DFT results

r2SCAN gives a (100) slab of Zr₂Pt₂Ga [C2/c, No. 15] (17.7 Å thick layer) a ⟨d_NN⟩ of 2.632 angstrom, a geometric slab thickness excluding atomic radii of 15.93 angstrom and a shortest interatomic distance of 2.514 angstrom.
PBEsol predicts that a (10-10) slab of U₂Ni₃Al [P6₃/mmc, No. 194] (4.5 Å thick layer) has a ⟨d_NN⟩ of 2.484 angstrom, a geometric slab thickness excluding atomic radii of 2.914 angstrom and a shortest interatomic distance of 2.400 angstrom.
HSE06 gives GaSi3Sn4Bi4 [Cm] (remark: doubtful) a mixing enthalpy with respect to I4mm GaSnBi and I4mm SiSnBi of -0.001 meV atom⁻¹.
HSE06 gives a Ge-for-C substitution (Ge(C)) (site 3 of 8) in Ta₃Si₅C₈ [P3m1, No. 156] (12.5% Ge substitution) a D(E) averaged from about 0.4 eV below to about 0.4 eV above E_F of 0.237 states/eV per atom.
r2SCAN predicts that a (110) slab of HfTa₂Mn₃ [P4/mmm, No. 123] (4.3 Å thick layer) has a D(E) averaged from about 0.2 eV below to about 0.2 eV above E_F of 0.853 states/eV per atom, a spin polarization near E_F of -18.86 % and a largest on-site spin moment of 2.902 Bohr magnetons.
AM05 predicts that BeAg₂GeSe₄ [I-4, No. 82] has a theoretical maximum gap around the Fermi energy of 0.715 eV and a theoretical occupied-unoccupied gap of 0.715 eV.
r2SCAN predicts that the (001) surface of BaIrIn2 [Cmcm] (16.1 Å film) has a D(E) averaged from about 0.2 eV below to about 0.2 eV above E_F of 0.500 states/eV per atom.
rev-vdW-DF2 gives a (110) slab of Ba₂IrPdIn₄ [Amm2, No. 38] (9.8 Å thick layer) (remark: doubtful: it includes the strain energy of another functional's geometry) a surface energy of 0.95 J/m2.